Calculated properties

Calculations on Sc5PAs4 [Immm] with GAM (remark: doubtful: it includes the strain energy of another functional's geometry) yield an energy of formation of -0.79 eV/atom.
With optB86b-vdW, we obtain for Sc6WSb2 [P-62m] (remark: doubtful: it includes the strain energy of another functional's geometry) an energy of formation of -0.52 eV/atom.
With r2SCAN+D3(BJ), we obtain for Mg4Sn3 [#71] (remark: doubtful: it includes the strain energy of another functional's geometry) an energy of formation of -0.10 eV/atom.
Calculations on Au5Ag4Al [P4/mmm] with HSE (remark: doubtful: it includes the strain energy of another functional's geometry) yield an energy of formation of -0.13 eV/atom.